Calculated properties

LAK run on VCr3W2 (#38) (remark: doubtful: it includes the strain energy of another functional's geometry) finished: energy relative to the composition-weighted average of V2W and Cr2W in their I4/mmm forms = -40.78 meV per atom